Calculated properties

* AuPd8Sn6(10-11) surface (R-3), 12.4 Å thick film: HSE06 vacuum work function 4.52 eV
* CCr2Sc2Si2(100) surface (C2/m), 8.5 Å thick film: PBEsol magnetic moment per atom 0.41 μB per atom
* Cs2RhF4Cl2 (I4/mmm), (100) surface, 3.5 Å film: HSE03 maximum local spin moment 0.702 μ_B
* barium tungstate (BaWO4) (C2/c), Pt dopant on a W site (Pt_W), 1 in every 4 substituted: r2SCAN+SOC substitution energy E_sub 10.77 eV
* Ge2La2OY2 (I4/mmm): HISS calculated band gap 0.00 eV
* C2RuU2(001) surface (I4/mmm), 6.2 Å thick film: LDA surface formation energy 2.39 J m-2
* LiCN4H2O (P-1): r2SCAN+D4 formation energy -0.48 eV per atom
* GeIrMnTi (F-43m), neutral antisite Ge on the Ir sublattice (Ge_Ir), supercell size: 32 atoms: PBEsol calculated energy of the lowest unoccupied state relative to the highest occupied state 0.000 eV